DFT results

| Formula | Symmetry | Case | Method | Surface formation energy [J m⁻²] |
|---|---|---|---|---|
| SrAs2O6 | P63/mcm | (10-11) surface plane, 5.9 Å thick film | MACE-MPA-0 (machine-learned potential) | 0.76 |